First-principles data

When MoPdS6Ti (space group Cm) is calculated with PET-MAD-S 1.6 (machine-learned potential) (remark: doubtful: it includes the strain energy of another functional's geometry), the ΔHf is -0.83 eV per atom.
We ran PET-OMat-S+D3(BJ) (machine-learned potential) on HfSSe (space group Cm) and found that its ΔHf is -1.52 eV per atom.
We ran DFT (PBEsol) on a C2SiW(11-20) slab (space group P6_3mc) (4.6 Å film) and found that its mean NN distance is 1.864 Å, its slab thickness between the outermost nuclei is 3.258 Å and its closest atom–atom distance is 1.802 Å.
We ran DFT (r2SCAN) on AsB5GaSb5 (space group Cm) and found that its mass per unit volume is 5.933 g/cm^3, its mean NN distance is 2.239 Å, its lattice parameter along the a axis is 14.06 Å, its b lattice parameter is 3.730 Å, its cell length c is 8.969 Å and its cell angle beta (conventional cell) is 106.0 deg.
When a (100) slab of AlGeMn (about 8 Å thick, with Hf for the outermost Mn) is calculated with RPBE, the net magnetization is 0.44 μB/atom.
We ran PBE+D3 on O4SiSn (space group C2) (remark: doubtful) and found that its direction-averaged hole mass mh (harmonic mean) is 6.918 m_0.
When fluorine substituting for oxygen in Br2Na4O (space group I4/mmm) (1 in 5) is calculated with DFT (PBE), the energy of substitution is -0.80 eV.
We ran DFT (PBEsol) on a HgMg2(1 0 0) slab (space group Pnma) (6.1 Å film) and found that its surface energy γ is 0.72 J/m2.